Calculated properties

Task: estimate the r2SCAN+D3(BJ) result for Bi4SeTe5 (Cm) (under 4 GPa).
Answer: density of states within about 0.2 eV of the Fermi level 0.035 states/eV per atom